First-principles data

| formula | symmetry | theory | remark | result |
|---|---|---|---|---|
| V7Ge | I4/mmm | r²SCAN | - | elastic stiffness constant C11 246 GPa; elastic stiffness constant C12 124 GPa; elastic stiffness constant C13 117 GPa; elastic stiffness constant C33 237 GPa; elastic stiffness constant C44 63.1 GPa; elastic stiffness constant C66 72.5 GPa |
| Sr3Rh8B6 | Fmmm | r²SCAN | - | elastic stiffness constant C44 84.5 GPa; elastic stiffness constant C55 87.1 GPa; elastic stiffness constant C66 84.9 GPa |
| Fe8Al3 | R-3m | r²SCAN | elastically unstable | elastic stiffness constant C11 246 GPa; elastic stiffness constant C12 136 GPa; elastic stiffness constant C13 61.7 GPa; elastic stiffness constant C33 319 GPa; elastic stiffness constant C44 35.1 GPa; elastic stiffness constant C14 -67.6 GPa |
| MgBr2 | P-3m1 | r2SCAN+rVV10 | - | elastic stiffness constant C11 64.4 GPa; elastic stiffness constant C12 17.6 GPa; elastic stiffness constant C13 7.3 GPa; elastic stiffness constant C33 24.3 GPa; elastic stiffness constant C44 5.8 GPa; elastic stiffness constant C14 -1.5 GPa |
| NbON | C2/m | r²SCAN | - | elastic stiffness constant C44 43.8 GPa; elastic stiffness constant C55 50.8 GPa; elastic stiffness constant C66 49.3 GPa; elastic stiffness constant C15 9.3 GPa; elastic stiffness constant C25 -12.6 GPa; elastic stiffness constant C35 -4.3 GPa |
| LuRhAl | Pnma | r²SCAN | - | elastic stiffness constant C11 168 GPa; elastic stiffness constant C12 110 GPa; elastic stiffness constant C13 79.6 GPa; elastic stiffness constant C22 156 GPa; elastic stiffness constant C23 115 GPa; elastic stiffness constant C33 184 GPa |
| Sr3LaMn2Ti2O12 | P1 | r2SCAN+U | - | elastic stiffness constant C45 2.1 GPa; elastic stiffness constant C46 2.7 GPa; elastic stiffness constant C56 1.2 GPa |
| CuCd(SeO3)2 | P2_1/c | r²SCAN | - | elastic stiffness constant C46 -2.8 GPa |
| ZnMo2O4 | P-1 | r2SCAN+U | - | elastic stiffness constant C24 36.7 GPa; elastic stiffness constant C25 3.7 GPa; elastic stiffness constant C26 0.2 GPa; elastic stiffness constant C34 19.4 GPa; elastic stiffness constant C35 3.8 GPa; elastic stiffness constant C36 1.2 GPa |
| LaRe2Si2 | Imma | r²SCAN | - | elastic stiffness constant C44 113 GPa; elastic stiffness constant C55 96.2 GPa; elastic stiffness constant C66 124 GPa |
| BaSrSiSe4 | P2_1/m | r2SCAN+rVV10 | - | elastic stiffness constant C11 60.1 GPa; elastic stiffness constant C12 16.4 GPa; elastic stiffness constant C13 25.8 GPa; elastic stiffness constant C22 63.1 GPa; elastic stiffness constant C23 17.4 GPa; elastic stiffness constant C33 49.0 GPa |
| Na5AmO6 | C2/m | r²SCAN | - | elastic stiffness constant C44 30.5 GPa; elastic stiffness constant C55 41.9 GPa; elastic stiffness constant C66 43.2 GPa; elastic stiffness constant C15 11.7 GPa; elastic stiffness constant C25 -1.9 GPa; elastic stiffness constant C35 3.4 GPa |
| BiS2 | P2_1 | r2SCAN+rVV10 | - | elastic stiffness constant C46 -0.1 GPa |
| Pd7AuGe2 | I4/mmm | r²SCAN | - | elastic stiffness constant C11 210 GPa; elastic stiffness constant C12 141 GPa; elastic stiffness constant C13 136 GPa; elastic stiffness constant C33 211 GPa; elastic stiffness constant C44 52.0 GPa; elastic stiffness constant C66 67.7 GPa |
| Ni5O4(AsO4)2 | C2 | r2SCAN+U | - | elastic stiffness constant C44 79.1 GPa; elastic stiffness constant C55 52.4 GPa; elastic stiffness constant C66 38.5 GPa; elastic stiffness constant C15 -3.5 GPa; elastic stiffness constant C25 1.1 GPa; elastic stiffness constant C35 -23.4 GPa |
| NiMnO(BO3) | Pc | r2SCAN+U | - | elastic stiffness constant C11 203 GPa; elastic stiffness constant C12 106 GPa; elastic stiffness constant C13 101 GPa; elastic stiffness constant C22 373 GPa; elastic stiffness constant C23 125 GPa; elastic stiffness constant C33 299 GPa |